{"compound": "CsSrF3", "space_group": "Fd-3m, cubic", "method": "DFT-r2SCAN", "energy of formation [eV per atom]": -3.60}